Calculated properties

* hydroxylated α-Al2O3(0001) surface with 15.3 bridging OH groups per nm², B atom (bonded to 3 Cl, and to O of the surface) of intact adsorbed BCl3, coverage 0.73 per nm²: HSE06 ΔSCF on r2SCAN+rVV10 geometries (remark: its lab check passed, but had no case like this; a bond of the surface opens) B 1s XPS binding energy referred to the vacuum level of the surface before adsorption and calibrated to a single measured peak 197.31 eV